Relaxed structures from a DFT study of RuH(PF3) adsorbed on Ru/Si-terminated CsCl-type RuSi(110) precovered with 12.3 Si per nm²

They can include metastable forms and reference structures, such as a clean host or a free molecule. Learned potentials proposed many of the starting structures, and made any amorphous part.

A slab (F3HPRu33Si44), relaxed in rev-vdW-DF2 with the first 32 atoms held:
82
Lattice="10.1525 0 0 -3.3842 9.5719 0 0 0 25" pbc="T T F"
Ru 0.846 1.196 6
Si 3.384 1.196 6
Ru 5.922 1.196 6
Si 8.46 1.196 6
Si 0 3.59 6
Ru 2.538 3.59 6
Si 5.076 3.59 6
Ru 7.614 3.59 6
Ru -0.846 5.982 6
Si 1.692 5.982 6
Ru 4.23 5.982 6
Si 6.768 5.982 6
Si -1.692 8.375 6
Ru 0.846 8.375 6
Si 3.384 8.375 6
Ru 5.922 8.375 6
Si 0 0 8.072
Ru 2.538 0 8.072
Si 5.076 0 8.072
Ru 7.614 0 8.072
Ru -0.846 2.393 8.072
Si 1.692 2.393 8.072
Ru 4.23 2.393 8.072
Si 6.768 2.393 8.072
Si -1.692 4.786 8.072
Ru 0.846 4.786 8.072
Si 3.384 4.786 8.072
Ru 5.922 4.786 8.072
Ru -2.538 7.179 8.072
Si 0 7.179 8.072
Ru 2.538 7.179 8.072
Si 5.076 7.179 8.072
Ru 0.852 1.189 10.132
Ru 5.912 1.206 10.139
Ru 7.602 3.598 10.139
Ru -0.838 5.974 10.138
Ru 4.238 5.984 10.127
Si 6.79 5.984 10.13
Ru 0.841 8.376 10.131
Si 3.361 8.368 10.146
Ru 5.928 8.37 10.105
Si 3.382 1.219 10.165
Si 8.46 1.203 10.164
Si 0.007 3.582 10.182
Ru 2.534 3.587 10.17
Si 5.076 3.583 10.178
Si 1.674 5.968 10.163
Si -1.673 8.389 10.161
Si 3.404 4.84 12.128
Si 5.088 7.192 12.119
Si 6.759 9.557 12.146
Ru 2.572 0.035 12.221
Ru 4.283 2.439 12.243
Si 6.799 2.406 12.226
Ru 9.279 2.373 12.194
Ru 0.802 4.783 12.224
Si 8.456 4.751 12.233
Ru -2.534 7.193 12.167
Si 0.005 7.175 12.222
Ru 2.519 7.162 12.21
Ru 4.233 9.528 12.152
Si 1.69 9.567 12.191
Ru 5.946 4.827 12.258
Si 1.636 2.325 12.393
Si 2.652 3.702 14.177
Si 3.833 7.68 14.294
Si -2.073 9.19 14.35
Si 4.951 3.958 14.402
Si 5.81 6.198 14.376
Si 9.61 1.227 14.451
Si 5.352 1.648 14.502
Si -0.042 5.621 14.54
Si 1.436 7.456 14.517
Si 0.303 9.557 14.535
Si 7.425 0.427 14.579
Si -2.107 6.85 14.588
Ru 0.426 3.329 14.723
H -1.149 3.657 15.083
P 0.833 3.112 16.828
F 1.576 1.819 17.373
F 1.739 4.171 17.586
F -0.361 3.098 17.867

A slab (F3HPRu33Si44), relaxed in rev-vdW-DF2 with the first 32 atoms held:
82
Lattice="10.1525 0 0 -3.3842 9.5719 0 0 0 25" pbc="T T F"
Ru 0.846 1.196 6
Si 3.384 1.196 6
Ru 5.922 1.196 6
Si 8.46 1.196 6
Si 0 3.59 6
Ru 2.538 3.59 6
Si 5.076 3.59 6
Ru 7.614 3.59 6
Ru -0.846 5.982 6
Si 1.692 5.982 6
Ru 4.23 5.982 6
Si 6.768 5.982 6
Si -1.692 8.375 6
Ru 0.846 8.375 6
Si 3.384 8.375 6
Ru 5.922 8.375 6
Si 0 0 8.072
Ru 2.538 0 8.072
Si 5.076 0 8.072
Ru 7.614 0 8.072
Ru -0.846 2.393 8.072
Si 1.692 2.393 8.072
Ru 4.23 2.393 8.072
Si 6.768 2.393 8.072
Si -1.692 4.786 8.072
Ru 0.846 4.786 8.072
Si 3.384 4.786 8.072
Ru 5.922 4.786 8.072
Ru -2.538 7.179 8.072
Si 0 7.179 8.072
Ru 2.538 7.179 8.072
Si 5.076 7.179 8.072
Ru 5.969 1.189 10.134
Si 5.042 3.603 10.116
Ru 7.596 3.634 10.133
Ru -0.848 5.973 10.125
Ru 4.224 5.971 10.089
Si 6.75 5.988 10.135
Si -1.689 8.351 10.149
Ru 0.868 8.381 10.092
Si 3.407 8.396 10.131
Ru 5.929 8.397 10.138
Ru 0.827 1.208 10.226
Si 3.401 1.167 10.165
Si 8.488 1.215 10.179
Ru 2.495 3.569 10.181
Si 1.68 5.982 10.153
Si -0.02 3.585 10.282
Si 6.681 2.565 12.105
Si -0.001 7.152 12.143
Ru 2.615 7.228 12.12
Si 5.063 7.231 12.142
Si 1.886 2.231 12.221
Ru 4.303 2.404 12.155
Si 3.281 4.804 12.161
Ru 5.785 4.864 12.249
Ru 7.572 7.112 12.181
Ru -0.779 9.437 12.187
Si 1.734 9.537 12.204
Ru 7.661 0.02 12.275
Ru 9.068 2.47 12.327
Si 8.392 4.805 12.269
Ru 0.832 4.906 12.296
Si -3.323 9.534 12.288
Si 0.64 2.655 14.085
Si 7.38 1.565 14.168
Si 5.956 6.302 14.331
Si 4.464 4.351 14.371
Si 2.025 8.042 14.397
Si 4.428 8.282 14.413
Si 3.794 0.248 14.48
Si 5.124 2.156 14.514
Si 1.982 4.46 14.549
Si 0.484 6.229 14.472
Si -1.898 9.227 14.45
Si -1.886 6.874 14.569
Ru 9.441 0.721 14.736
H 6.117 8.911 15.598
P 9.336 1.556 16.742
F 8.926 3.067 16.983
F 0.469 1.553 17.663
F 8.342 0.909 17.789

A slab (F3HPRu33Si44), relaxed in rev-vdW-DF2 with the first 32 atoms held:
82
Lattice="10.1525 0 0 -3.3842 9.5719 0 0 0 25" pbc="T T F"
Ru 0.846 1.196 6
Si 3.384 1.196 6
Ru 5.922 1.196 6
Si 8.46 1.196 6
Si 0 3.59 6
Ru 2.538 3.59 6
Si 5.076 3.59 6
Ru 7.614 3.59 6
Ru -0.846 5.982 6
Si 1.692 5.982 6
Ru 4.23 5.982 6
Si 6.768 5.982 6
Si -1.692 8.375 6
Ru 0.846 8.375 6
Si 3.384 8.375 6
Ru 5.922 8.375 6
Si 0 0 8.072
Ru 2.538 0 8.072
Si 5.076 0 8.072
Ru 7.614 0 8.072
Ru -0.846 2.393 8.072
Si 1.692 2.393 8.072
Ru 4.23 2.393 8.072
Si 6.768 2.393 8.072
Si -1.692 4.786 8.072
Ru 0.846 4.786 8.072
Si 3.384 4.786 8.072
Ru 5.922 4.786 8.072
Ru -2.538 7.179 8.072
Si 0 7.179 8.072
Ru 2.538 7.179 8.072
Si 5.076 7.179 8.072
Ru 0.852 1.189 10.132
Ru 5.912 1.206 10.139
Ru 7.602 3.597 10.139
Ru -0.838 5.974 10.138
Ru 4.238 5.984 10.127
Si 6.79 5.984 10.13
Ru 0.841 8.376 10.131
Si 3.362 8.368 10.146
Ru 5.928 8.37 10.105
Si 3.382 1.218 10.166
Si 8.46 1.204 10.165
Si 0.007 3.582 10.182
Ru 2.535 3.586 10.171
Si 5.076 3.583 10.178
Si 1.674 5.968 10.163
Si -1.674 8.389 10.16
Si 3.404 4.841 12.129
Si 5.087 7.192 12.12
Si 6.759 9.558 12.146
Ru 2.571 0.034 12.222
Ru 4.283 2.438 12.244
Si 6.799 2.406 12.226
Ru 9.28 2.375 12.194
Ru 0.801 4.783 12.224
Si 8.456 4.751 12.233
Ru -2.535 7.192 12.167
Si 0.005 7.175 12.222
Ru 2.519 7.163 12.211
Ru 4.235 9.53 12.152
Si 1.69 9.567 12.191
Ru 5.945 4.827 12.258
Si 1.637 2.325 12.391
Si 2.652 3.7 14.177
Si 3.83 7.678 14.297
Si 4.95 3.957 14.402
Si 5.808 6.196 14.377
Si -2.075 9.19 14.351
Si 9.608 1.228 14.452
Si 5.349 1.646 14.503
Si -0.044 5.62 14.539
Si 1.434 7.455 14.518
Si 0.299 9.557 14.536
Si 7.423 0.426 14.579
Si -2.11 6.849 14.588
Ru 0.425 3.329 14.723
H -1.151 3.655 15.081
P 0.831 3.127 16.831
F 1.549 1.829 17.395
F 1.756 4.18 17.574
F -0.364 3.15 17.868

A slab (F3HPRu33Si44), relaxed in rev-vdW-DF2 with the first 32 atoms held:
82
Lattice="10.1525 0 0 -3.3842 9.5719 0 0 0 25" pbc="T T F"
Ru 0.846 1.196 6
Si 3.384 1.196 6
Ru 5.922 1.196 6
Si 8.46 1.196 6
Si 0 3.59 6
Ru 2.538 3.59 6
Si 5.076 3.59 6
Ru 7.614 3.59 6
Ru -0.846 5.982 6
Si 1.692 5.982 6
Ru 4.23 5.982 6
Si 6.768 5.982 6
Si -1.692 8.375 6
Ru 0.846 8.375 6
Si 3.384 8.375 6
Ru 5.922 8.375 6
Si 0 0 8.072
Ru 2.538 0 8.072
Si 5.076 0 8.072
Ru 7.614 0 8.072
Ru -0.846 2.393 8.072
Si 1.692 2.393 8.072
Ru 4.23 2.393 8.072
Si 6.768 2.393 8.072
Si -1.692 4.786 8.072
Ru 0.846 4.786 8.072
Si 3.384 4.786 8.072
Ru 5.922 4.786 8.072
Ru -2.538 7.179 8.072
Si 0 7.179 8.072
Ru 2.538 7.179 8.072
Si 5.076 7.179 8.072
Ru 0.851 1.189 10.133
Ru 5.912 1.206 10.142
Ru 7.598 3.601 10.135
Ru -0.839 5.976 10.138
Ru 4.239 5.983 10.128
Si 6.793 5.983 10.13
Ru 0.844 8.377 10.132
Si 3.363 8.37 10.148
Ru 5.928 8.369 10.106
Si 3.383 1.218 10.164
Si 8.458 1.204 10.163
Si 0.002 3.583 10.174
Ru 2.533 3.583 10.174
Si 5.075 3.582 10.176
Si 1.674 5.967 10.164
Si -1.673 8.389 10.162
Si 3.409 4.842 12.124
Si 5.087 7.193 12.114
Si 6.767 9.555 12.139
Ru 2.578 0.037 12.223
Ru 4.284 2.446 12.247
Si 6.802 2.407 12.225
Ru 9.272 2.382 12.183
Ru 0.796 4.784 12.217
Ru -2.535 7.189 12.174
Si 0.007 7.181 12.208
Ru 2.522 7.162 12.213
Ru 4.241 9.532 12.158
Si 1.695 9.568 12.194
Si 8.451 4.735 12.255
Ru 5.948 4.824 12.261
Si 1.653 2.338 12.389
Si 2.669 3.758 14.204
Si 3.853 7.689 14.294
Si -2.055 9.198 14.344
Si 9.638 1.232 14.395
Si 4.973 3.953 14.41
Si 5.829 6.206 14.362
Si 5.376 1.646 14.498
Si -0.008 5.646 14.482
Si 1.468 7.47 14.526
Si 0.319 9.563 14.537
Si 7.451 0.433 14.593
Si -2.094 6.859 14.594
Ru 0.476 3.332 14.711
H 1.628 2.792 15.731
P -0.662 3.525 16.559
F 7.907 3.697 16.571
F -0.596 2.345 17.615
F -0.344 4.694 17.583
